{"compound": "Y₂Si₂O₇ in the amorphous state", "system": "reaction Y-O + NH3 → Y-NH2 + H-O of one molecule with one Y-O bond, at one 2.39 Å bond picked for a low transition state, with the attacked Y bonded to 8 O, and the leaving O to 1 Si and 2 Y at angles of 92° and 112° to the bond, in the product", "method": "r2SCAN+rVV10", "remark": "a learned potential made the glass; other bonds change too", "Bader effective charge of the Y being attacked [e]": 2.26, "QTAIM charge of the leaving O atom [e]": -1.50, "partial charge (Bader) on the molecule's N [e]": -1.46, "net atomic charge of the transferred H from Bader analysis [e]": 0.66}